First-principles data

(001)-oriented scheelite lanthanum niobate surface, 5.9 Å slab by GGA-PBE -> electron affinity (EA) 2.6 eV
(11-20)-oriented Pb3CdS4 surface (space group R-3m, rhombohedral), 6.1 Å slab by HSE06 hybrid DFT -> electron affinity (EA) 4.2 eV